First-principles data

1. [Mg(C4H5O6)(H2O)5]+ in aqueous media, octahedral, singlet, ligand bound by 1 carboxyl O, protonated at alcohol O ×2 and carboxyl O; ligand, in any protonation state: L-tartrate: B3LYP-D4/C-PCM with no outer waters bond length from Mg to the ligand's carboxyl O 2.049 Å, shortest bond length from Mg to water 2.090 Å, longest bond length from Mg to water 2.104 Å